Calculated properties

Formula  Space group  Case  Functional  Remark  Calculated band gap [eV]  measured
TaPt  P4/nmm, No. 129  (110)-oriented surface, slab thickness = 9.4 Å  HSE12s  -  0.00  bulk TaPt (phase not stated): band gap 0 eV (a metal, no gap)
LiCd2ScTe4  Fmm2  -  HSE06  -  2.51  -
Ca4In2O  I4_1/amd, No. 141  -  HISS  -  0.00  -
MoCo2  Cmcm, No. 63  -  PBEsol+DMFT  -  0.00  -
Mn3Fe2Co6Ge  Imm2, No. 44  -  GGA-PBEsol  -  0.00  -
Ag3GaAl2  Pmmn, No. 59  (010)-oriented surface, slab thickness = 8.7 Å  LDA  -  0.00  -
Sn2SiSe2S2  Cm  -  PBE0  doubtful: the cells may differ in a second way, such as a distortion that only some of them made, so their differences needn't come from the stated change  2.45  -
Pd2Pt7AuAg  Cm  -  r²SCAN  -  0.00  -
InAl2Sb3  C2, No. 5  (100)-oriented surface, slab thickness = 20.0 Å  HSE12  -  1.47  -
Nb2Si  I4/mcm, No. 140  (101)-oriented surface, slab thickness = 5.9 Å  TASK  -  0.00  -
BaPbCl4  P4/mmm  (101) surface, 16.3 Å film  HSE06  -  4.28  -
Ag9Cu  P4/mmm, No. 123  -  HSE06  -  0.00  -